First-principles data

cubic Sc₂O₃ (space group Ia3̄), substitutional Pt on the Sc site, Wyckoff 24d, CN = 6 (O), d_avg = 2.12 Å; HSE06; distance between Pt and its nearest neighbor O in the 0 charge state: 2.01 Å; displacement of Pt from the lattice site in charge state 0: 0.10 Å; distance between Pt and its nearest neighbor O in the -1 charge state: 1.99 Å; displacement of Pt from the lattice site in charge state -1: 0.24 Å; distance between Pt and its nearest neighbor O in the -3 charge state: 1.99 Å; displacement of Pt from the lattice site in charge state -3: 1.21 Å
tetragonal BaTiO3 (space group P4mm), interstitial Pt; DD-RSH-CAM (remark: the perfect host is probably unstable at 0 K); distance between Pt and its nearest neighbor O in the +4 charge state: 1.89 Å; distance between Pt and its nearest neighbor O in the +3 charge state: 1.90 Å; distance between Pt and its nearest neighbor O in the +2 charge state: 2.00 Å